DFT results

SevenNet-0 (machine-learned potential) run on RbUF6 (space group R-3) finished: elastic constant C44 = 3.66 GPa, Poisson's ratio (Hill average) = 0.291, longitudinal speed of sound in a polycrystal = 2.087 km/s, transverse speed of sound in a polycrystal = 1.132 km/s, elastic Debye temperature = 140.3 K